First-principles data

| compound | symmetry | system | theory | remark | result |
|---|---|---|---|---|---|
| hexagonal Pd$_{2}$Si | No. 189 | O atoms randomly occupying interstitial sites, concentration of 5.8 per 100 host sites | PBEsol | many defects may have changed form on relaxing; a cell changed shape, which a film might not allow | minimum interatomic distance r$_{min}$ for O-O pairs 2.88 Å; shortest O–Si distance 1.66 Å; shortest O–Pd distance 2.15 Å; minimum interatomic distance r$_{min}$ for Si-Si pairs 2.75 Å; shortest Si–Pd distance 2.25 Å; minimum interatomic distance r$_{min}$ for Pd-Pd pairs 2.61 Å |
| the reaction Ir(CH2CHCH)* → Ir* + CH2CHCH* on Ir(111) | - | - | optB88-vdW//rev-vdW-DF2 | the same calculation in rev-vdW-DF2 missed its lab check; the saddle has no imaginary mode on a rigid slab | forward activation barrier from the adsorbed reactant 0.88 eV |
| gaseous TaCl2Br | - | name: bromodichlorotantalum | CCSD(T)//ωB97X-D3(BJ) | not checked against measurements | vertical detachment energy (VDE) of the anion 1.80 eV |
| [HCl···cyclo-(NHSiH$_{2}$NHSiH$_{2}$)]‡ transition state on the gas-phase pathway to NH$_{2}$SiH$_{2}$NHSiH$_{2}$Cl | - | singlet path; second reactant: a molecular model of a silazane ring of two Si; surface modeled: silicon nitride | ωB97X-D3(BJ) | - | H···Cl separation in the bond undergoing cleavage 2.03 Å; H-Cl Mayer bond order (breaking bond) 0.21; Si···N separation in the bond undergoing cleavage 1.85 Å; Si-N Mayer bond order (breaking bond) 0.83; length of the forming H–N bond 1.05 Å; H–N Mayer bond order (forming bond) 0.80 |
| Mo(110) (clean surface) | - | benzoic acid adsorbed, 1.12 nm² surface unit cell | transition-state theory on optB88-vdW//r²SCAN+rVV10 | not checked against measurements | Arrhenius activation energy of molecular desorption at 250 °C 3.59 eV; log10 k$_{des}$ (k$_{des}$ in s⁻¹) for desorption of the intact molecule at 150 °C -22.9; log10 k$_{des}$ (k$_{des}$ in s⁻¹) for desorption of the intact molecule at 250 °C -14.7; log10 k$_{des}$ (k$_{des}$ in s⁻¹) for desorption of the intact molecule at 350 °C -9.1; log10 k$_{des}$ (k$_{des}$ in s⁻¹) for desorption of the intact molecule at 450 °C -5.2 |
| clean (110)-oriented RuAl surface | - | surface Al atom (bonded to 6 Ru and 4 Al, and to Cl of the adsorbate; level with the adsorbate-free surface's top heavy atom) beside reacted SiH2Cl2 (split into ClSi (on Ru), 2 × H (on Ru) and Cl (on Al and Ru)), surface concentration Γ = 1.00 nm⁻² | r²SCAN ΔSCF on r²SCAN+rVV10 geometries | its lab check passed, but had no case like this; other products may be lower | Al 2p3/2 binding energy shift relative to the substrate peak 1.02 eV; Al 2p3/2 initial-state shift vs. the substrate line 1.04 eV; final-state contribution to the Al 2p3/2 core-level shift relative to the substrate peak -0.02 eV |
| gas-phase reaction InMe2Cl + H2O → InMeCl(OH) + CH4 | - | - | ωB97M-V//PBE0-D3(BJ) | not checked against measurements; the barrier from the reactants' complex may be much higher | apparent enthalpy barrier of the single step at 298 K, relative to infinitely separated reactants 58.7 kJ mol⁻¹; one-step Gibbs free energy barrier at 298 K and 1 bar relative to the separated reactants 100 kJ mol⁻¹; one-step Gibbs free energy barrier at 500 K and 1 bar relative to the separated reactants 128 kJ mol⁻¹; one-step Gibbs free energy barrier at 700 K and 1 bar relative to the separated reactants 156 kJ mol⁻¹ |
| gaseous AlH2(CF3) | - | name: dihydrido(trifluoromethyl)aluminium | ωB97X-D3(BJ) | - | zero-point vibrational energy 0.729 eV; lowest vibrational frequency in the harmonic approximation 87 1/cm; maximum harmonic vibrational wavenumber 2006 1/cm |
| amorphous gallium zinc oxide with an atomic Ga:Zn ratio of 5:1 | - | O atom (bonded to 2 Ga and 1 Zn; to 3 Ga and 1 Zn without the defect; 2.02 Å from the defect) at interstitial H (charge -1; as a hydroxyl; nearest metals Ga at 2.4 Å, Ga at 2.6 Å, Ga at 2.6 Å, Ga at 2.8 Å and Zn at 2.8 Å) | r2SCAN | not checked against measurements; a learned potential made the glass; it may ionize in a larger cell; metals trap two of the electrons, and in HSE06 such forms are almost never as stable as charge +1; includes a lasting rearrangement of the glass; without the cell's charged background, about 0.2 eV higher per unit of positive charge; with the core hole its sign may differ | initial-state O 1s core-level shift (CLS) from the mean O binding energy in the defect-free film -0.16 eV; ΔE$_{B}$(O 1s, initial state) with respect to the same site in the defect-free cell -1.10 eV |
| Ag substituting for one Ru atom at a depth of 4.2 Å in Ru/Si-terminated RuSi(110) (CsCl structure) | - | - | rev-vdW-DF2 | run without spin, though it may be magnetic | height h of Ag above the top atoms of the bare surface -4.23 Å; off-center displacement of Ag 0.02 Å; Ag–Si nearest-neighbour distance 2.63 Å; Ag–Ru nearest-neighbour distance 2.84 Å; Bader net atomic charge Q(Ag) -0.25 e; maximum relaxation distance of any host atom 0.16 Å |
| dipolar dissociation (DD) channel e⁻ + Zr(SiH$_{3}$)Cl$_{3}$ → [SiH$_{3}$]⁻ + [ZrCl$_{3}$]⁺ + e⁻ (gas phase) | - | - | B2GP-PLYP-D3(BJ)//ωB97X-D3(BJ) | not checked against measurements | thermochemical reaction threshold ΔE(0 K) 9.00 eV |
| Si(110), with one H on each top Si atom, after adsorbing 9.6 H per nm² | - | reaction H(g) → H(surface), 1.25 nm² cell | r²SCAN+rVV10 | this method missed its lab check on metals; a rebuilt layer, which a real surface needn't reach | integral reaction energy at this coverage, averaged from zero coverage -2.24 eV |
| amorphous InGaZnO4 | - | Zn atom (with a share of the trapped electrons; neighbours O at 2.08, 2.08, 2.08 and 2.30 Å; nearest metal Zn at 2.53 Å; 1.79 Å from the defect) at an O vacancy holding one H (charge -1; as H on metal; the missing O was bonded to 3 In and 1 Zn; nearest metals Zn at 1.5 Å, Zn at 1.7 Å, Zn at 1.8 Å, Zn at 2.4 Å and Zn at 3.2 Å) | HSE06 on r²SCAN geometries | such values missed their lab check; a learned potential made the glass; metals trap two of the electrons, and in HSE06 such forms are almost never as stable as charge +1; includes a lasting rearrangement of the glass | ⁶⁷Zn quadrupolar coupling constant C_Q 14.3 MHz; electric-field-gradient (EFG) asymmetry η 0.20 |
| Cu | Fm-3m | W-B pair (W on Cu's site and interstitial B), 108-site supercell | PBEsol on rescaled r²SCAN geometries | not checked against measurements; the lone B has another site of nearly the same energy | binding energy E$_{b}$ in the most energetically favorable arrangement identified (positive values indicate attraction) 0.524 eV |
| fluorine incorporated in place of oxygen in an amorphous oxide of In, Ga and Zn in the atomic ratio 2:1:2 | - | O site, original bond lengths 1.98 Å (Zn), 2.08 Å (In), 2.09 Å (In), Fermi energy at the CBM, relative to ½F$_{2}$ and ½O$_{2}$ | DD-PBE0 | a learned potential made the glass; not checked against measurements; one site in one model | ΔE$_{f}$ (charge +1) -1.03 eV; ΔE$_{f}$ (charge -1) -0.09 eV |
| wurtzite GaN | No. 186 | Mn substitutional on Ga (Mn$_{\mathrm{Ga}}$), charge -1, spin 5/2, about C3v symmetry, nucleus: N with 3 Ga at 1.90 to 1.91 Å and 1 Mn at 2.08 Å, 2.08 Å from the atom with the most spin | DD-PBE0 on HSE06 geometries | - | ¹⁴N isotropic hyperfine coupling constant 1.26 MHz; ¹⁴N anisotropic hyperfine constant b (A∥ = a + 2b) 0.32 MHz; ¹⁴N nuclear quadrupole coupling constant -1.50 MHz; atomic spin population (Voronoi partitioning) 0.069 electrons |
| the gas-phase dissociative electron attachment e⁻ + SiH2(NH2)2 → SiH2(NH2)⁻ + NH2 | - | - | CCSD(T)//ωB97X-D3(BJ) | not checked against measurements | thermochemical reaction threshold ΔE(0 K) 3.57 eV |
| gas-phase reaction MoOCl4 + H2O → MoOCl3(OH) + HCl | - | - | ωB97M-V//PBE0-D3(BJ) | not checked against measurements | enthalpy of reaction at 298 K 1.3 kJ mol⁻¹; reaction free energy at 298 K and 1 bar -1 kJ mol⁻¹; reaction free energy at 500 K and 1 bar -3 kJ mol⁻¹; reaction free energy at 700 K and 1 bar -4 kJ mol⁻¹ |
| gaseous HfF4 | - | 10 Pa in 100 Pa N$_{2}$ | r²SCAN-D4//PBE0-D3(BJ) | not checked against measurements | log10 f$_{monomer}$ at equilibrium, formula-unit basis, 100 °C -1.1; log10 f$_{monomer}$ at equilibrium, formula-unit basis, 200 °C 0.0; log10 f$_{monomer}$ at equilibrium, formula-unit basis, 300 °C 0.0; log10 f$_{monomer}$ at equilibrium, formula-unit basis, 400 °C 0.0 |
| trigonal Ni$_{2}$Al$_{3}$ | No. 164 | H interstitial (H$_{\mathrm{i}}$), most favorable position, H surrounded by 1 Ni and 1 Al atoms, with respect to H in gaseous H$_{2}$ | PBEsol on rescaled r²SCAN geometries | not checked against measurements | solution energy E$_{sol}$ excluding zero-point energy 0.21 eV; heat of solution with the ZPE correction calculated in r2SCAN 0.28 eV |
| alpha-quartz SiO2 | P3221 | interstitial Pt, charge +2 | r2SCAN | - | net Bader charge of one oxygen atom located 3.3 Å from the centre of the defect -1.61 e; net Bader charge of one silicon atom located 3.3 Å from the centre of the defect 3.22 e; net Bader charge of one oxygen atom located 3.4 Å from the centre of the defect -1.61 e; net Bader charge of one silicon atom located 3.4 Å from the centre of the defect 3.23 e; net Bader charge of one oxygen atom located 3.6 Å from the centre of the defect -1.61 e |
| an isolated pair of neutral F and Co atoms | - | lowest electronic state found, the interaction energy over the bare nuclei's repulsion | scalar-relativistic r²SCAN | not checked against measurements | φ(r = 0.4 Å) 0.109; φ(r = 0.45 Å) 0.0847; φ(r = 0.5 Å) 0.0663; φ(r = 0.6 Å) 0.0420 |
| stepped 4H-SiC(000-1) surface with bilayer steps, H-terminated except at the reaction site | - | reaction GeH4(g) → GeH3* + H* (dissociative adsorption) at two neighbouring atoms of a step's edge (bare Si and bare Si), surface cell area 2.62 nm² | rev-vdW-DF2//r²SCAN+rVV10 | r2SCAN+rVV10 missed its lab check on barriers; a barrierless path may exist; a spin crossing wasn't calculated; its electronic state is in doubt | backward reaction barrier 2.79 eV |
| reaction cyclo[CH2CHCHCHCHCH]* → C6H6* + H* on Si-terminated Mo3Si(110) | - | - | RPBE//rev-vdW-DF2 | not checked against measurements | ΔE$_{rxn}$ (species adsorbed separately) -0.14 eV |